First-principles data

Within MACE-MPA-0 (machine-learned potential), the (11-20) surface of rhombohedral KO3I (space group R3m) (12.3 Å film) is found to have a surface energy γ of 0.2 J m⁻².

Within HISS, the LiTaCoAl (110) surface (space group F-43m, #216) (16.6 Å film) (remark: doubtful: it includes the strain energy of another functional's geometry) is found to have a surface energy γ of 2.6 J m⁻².

the Ir3Pt (110) surface (space group P4/mmm, #123) (3.8 Å film) was studied in PBEsol, where its surface energy γ equals 3.0 J m⁻².

Within vdW-DF-cx, the (11-20) surface of Rh3Sn4 (space group R-3m) (10.2 Å film) (remark: doubtful: it includes the strain energy of another functional's geometry) is found to have a surface energy γ of 1.4 J m⁻².

the Zr6In2N (111) surface (space group Fm-3m, #225) (10.3 Å film) was studied in r2SCAN, where its surface energy γ equals 1.7 J m⁻².

Within r2SCAN, the Zr2Co2Cu (100) surface (space group P4/mbm, #127) (13.2 Å film) is found to have a surface energy γ of 2.1 J m⁻².

The (10-10) surface of Mg6AuBi2 (space group P-62m) (13.2 Å film) was studied in HSE06 (remark: doubtful: it includes the strain energy of another functional's geometry), where its surface energy γ equals 0.4 J m⁻².

the Ti4InGeN2 (11-20) surface (space group P-6m2, #187) (6.0 Å film) was studied in PBEsol, where its surface energy γ equals 2.1 J m⁻².